First-principles data

Within r²SCAN+rVV10//rev-vdW-DF2, AlCl adsorbed on the Al/Rh-terminated RhAl(110) surface (remark: the same calculation in rev-vdW-DF2 missed its lab check) is found to have an adsorption energy (negative if bound) of -3.56 eV and a formation energy (against Al(s), HCl(g) and H2(g)) of -2.79 eV. CH4 adsorbed on Ir(111) precovered with 7.8 CH3 per nm² (1.03 nm² cell) was studied in rev-vdW-DF2 (remark: this method missed its lab check on clean surfaces), where its adsorption energy (negative if bound) equals -0.12 eV and its change in adsorption energy from the clean surface (positive if weaker) equals 0.02 eV. Within rev-vdW-DF2, SiH4 adsorbed on Ni(111) (remark: this method missed its lab check; some starts fell apart, so it may be short-lived) is found to have an adsorption energy (negative if bound) of -1.83 eV. Within r²SCAN+rVV10, TiF4 adsorbed on bare C54-TiSi2(001) (coverage 0.64 per nm², intact) (remark: not checked against measurements; the thin slab distorts; the surface is metastable, as it has a lower form) is found to have an adsorption energy (negative if bound) of -2.75 eV. CrCp2 adsorbed on bare Cu(111) (coverage 1.14 per nm², intact) was studied in vdW-DF2 (remark: the same calculation in r2SCAN+rVV10 missed its lab check), where its adsorption energy (negative if bound) equals -0.69 eV. Within RPBE-D3//r²SCAN+rVV10, adsorbed COS on β-Si₃N₄(0001) with surface densities of 6.0 nm⁻² NH₂ and 6.0 nm⁻² NH (coverage 0.67 per nm², intact) (remark: not checked against measurements) is found to have an adsorption energy (negative if bound) of -0.26 eV. adsorbed B₂H₆ on a dried amorphous SiO₂ surface having strained, exposed Si atoms and 1.4 free OH groups per nm² (coverage 0.69 per nm², intact) was studied in HSE06-D3//r²SCAN+rVV10 (remark: the same calculation in r2SCAN+rVV10 missed its lab check; one small patch, and a learned potential made the glass; the surface is metastable, as it has a lower form), where its adsorption energy (negative if bound) equals -0.45 eV. CO adsorbed on the N/Ti-terminated TiN(100) surface was studied in RPBE//rev-vdW-DF2 (remark: the same calculation in rev-vdW-DF2 missed its lab check), where its adsorption energy (negative if bound) equals -0.49 eV and its formation energy (against CH4(g), H2O(g) and H2(g)) equals 2.23 eV. OH on an a-HfO₂ slab with a surface density of 6.7 F per nm² (coverage 0.84 per nm², intact) was studied in ωB97M-V//r²SCAN+rVV10 (remark: not checked against measurements; one small patch, and a learned potential made the glass; the surface is metastable, as it has a lower form; a bond of the surface opens), where its adsorption energy (negative if bound) equals -1.47 eV. Within RPBE//rev-vdW-DF2, the SiF₄ adsorbate on Ru(0001) (remark: the same calculation in rev-vdW-DF2 missed its lab check) is found to have an adsorption energy (negative if bound) of 0.13 eV and a formation energy (against HF(g), SiH4(g) and H2(g)) of -4.50 eV. Within rev-vdW-DF2, Al(CH3)BrCl adsorbed on Al-terminated γ-TiAl(110) (remark: this method missed its lab check) is found to have an adsorption energy (negative if bound) of -1.76 eV and a formation energy (against Al(s), HBr(g), CH4(g), HCl(g) and H2(g)) of -3.29 eV. Within r²SCAN+rVV10//rev-vdW-DF2, the Si-terminated MoSi₂(101̄1) slab (hexagonal bulk structure) with MoOI₃ adsorbed (remark: the same calculation in rev-vdW-DF2 missed its lab check; the surface itself rearranges) is found to have an adsorption energy (negative if bound) of -3.88 eV and a formation energy (against Mo(s), HI(g), H2O(g) and H2(g)) of -4.70 eV. Within r²SCAN+rVV10, HfCp2Me2 adsorbed on amorphous Si2N2O with 1.7 NH2, 3.4 OH and 3.4 NH per nm² (coverage 0.85 per nm², intact) (remark: not checked against measurements; one small patch, and a learned potential made the glass; the surface is metastable, as it has a lower form) is found to have an adsorption energy (negative if bound) of -0.90 eV. HfCl₄/In₀.₅Ga₀.₅As(110), clean surface (coverage 0.69 per nm², intact) was studied in r²SCAN+rVV10 (remark: this method missed its lab check; the alloy is an ordered stand-in), where its adsorption energy (negative if bound) equals -1.25 eV. Within rev-vdW-DF2, NF₃ on the 0.5 ML threefold-O (2×1) precovered Mo(110) surface (coverage 0.89 per nm², intact) (remark: not checked against measurements; at best metastable, as a reacted form is lower in r2SCAN+rVV10) is found to have an adsorption energy (negative if bound) of -0.20 eV. Within RPBE//rev-vdW-DF2, the O₂ adsorbate on a Sc/Si-terminated ScSi(010) slab (bulk axes c < a < b) (remark: the same calculation in rev-vdW-DF2 missed its lab check; the program warned about an electronic state) is found to have an adsorption energy (negative if bound) of -3.43 eV and a formation energy (against H2O(g) and H2(g)) of 1.29 eV. Within rev-vdW-DF2, the SiH₂Br₂/HfSi(210) adsorption system (Si-terminated surface, crystal axes chosen so that b < c < a) (remark: this method missed its lab check; some starts fell apart, so it may be short-lived) is found to have an adsorption energy (negative if bound) of -2.04 eV and a formation energy (against HBr(g), SiH4(g) and H2(g)) of -3.56 eV. Within RPBE//rev-vdW-DF2, H2 adsorbed on Al/Sc-terminated Al3Sc(111) (remark: the same calculation in rev-vdW-DF2 missed its lab check) is found to have an adsorption energy (negative if bound) of -0.09 eV. Within HSE06-D3//r²SCAN+rVV10, adsorbed N₂ on unpassivated Ge(100) with a p(2×2) buckled-dimer reconstruction (coverage 0.78 per nm², intact) (remark: the same calculation in r2SCAN+rVV10 missed its lab check) is found to have an adsorption energy (negative if bound) of -0.18 eV. OH adsorbed on the clean NiSi(010) surface, indexed in the Pnma setting with b shortest (coverage 0.89 per nm², intact) was studied in r²SCAN+rVV10 (remark: not checked against measurements; the thin slab distorts; the surface is metastable, as it has a lower form), where its adsorption energy (negative if bound) equals -4.43 eV. Si₂Cl₆ on the Si-terminated (111) surface of CoSi₂ was studied in optB88-vdW//rev-vdW-DF2 (remark: the same calculation in rev-vdW-DF2 missed its lab check), where its adsorption energy (negative if bound) equals -0.65 eV and its formation energy (against HCl(g), SiH4(g) and H2(g)) equals -5.56 eV. Within rev-vdW-DF2//r²SCAN+rVV10, acetic acid adsorbed on fluorinated rutile TiO2(110), with 5.2 terminal F and 5.2 bridging F per nm² (coverage 0.87 per nm², intact) (remark: not checked against measurements; depends on the slab's thickness; the surface is metastable, as it has a lower form) is found to have an adsorption energy (negative if bound) of -0.39 eV. HF on the (100)-(2×1) face of diamond with one H per dimer atom (coverage 0.99 per nm², intact) was studied in r²SCAN+rVV10 (remark: not checked against measurements), where its adsorption energy (negative if bound) equals -0.14 eV. Within ωB97M-V//r²SCAN+rVV10, iPrCpH adsorbed on hydroxylated α-Al2O3(0001), with 15.3 bridging OH per nm² (coverage 0.73 per nm², intact) (remark: not checked against measurements) is found to have an adsorption energy (negative if bound) of -0.83 eV. cyclo[C(CCH₂)CHCHCHCH]* on Al/Ir-terminated IrAl(110) was studied in rev-vdW-DF2 (remark: this method missed its lab check), where its adsorption energy (negative if bound) equals -3.07 eV and its formation energy (against CH4(g) and H2(g)) equals 7.11 eV. HCl adsorbed on bare bixbyite In2O3(111) (coverage 0.56 per nm², intact) was studied in RPBE-D3//r²SCAN+rVV10 (remark: not checked against measurements; at best metastable, as a reacted form is lower in r2SCAN+rVV10), where its adsorption energy (negative if bound) equals -0.29 eV. Within rev-vdW-DF2, Al(acac)(CH3)2 adsorbed on Al/Co-terminated CoAl(110) (acac: acetylacetonate) (remark: this method missed its lab check) is found to have an adsorption energy (negative if bound) of -2.02 eV and a formation energy (against Al(s), CH4(g), H2O(g) and H2(g)) of 2.65 eV. CO on Si₀.₅Ge₀.₅(100) where every dimer has OH on its Si atom and H on its Ge atom, these alternating sides along the row (coverage 0.82 per nm², intact) was studied in r²SCAN+rVV10 (remark: not checked against measurements; one random arrangement of the alloy; at best metastable, as a reacted form is lower in r2SCAN+rVV10), where its adsorption energy (negative if bound) equals -0.22 eV. octafluorocyclobutane adsorbed on Si(110), with one H on each top Si atom (coverage 0.80 per nm², intact) was studied in RPBE-D3//r²SCAN+rVV10 (remark: not checked against measurements), where its adsorption energy (negative if bound) equals -0.18 eV. AlHF₂ on the Al-terminated (100) surface of RuAl was studied in optB88-vdW//rev-vdW-DF2 (remark: the same calculation in rev-vdW-DF2 missed its lab check), where its adsorption energy (negative if bound) equals -2.48 eV and its formation energy (against Al(s), HF(g) and H2(g)) equals -4.97 eV. Within RPBE//rev-vdW-DF2, the C₂H₄ adsorbate on Rh(111) (remark: the same calculation in rev-vdW-DF2 missed its lab check) is found to have an adsorption energy (negative if bound) of -0.51 eV and a formation energy (against CH4(g) and H2(g)) of 1.91 eV. Within RPBE-D3//r²SCAN+rVV10, OH/GaAs(110), clean surface (coverage 0.74 per nm², intact) (remark: the same calculation in r2SCAN+rVV10 missed its lab check) is found to have an adsorption energy (negative if bound) of -2.46 eV.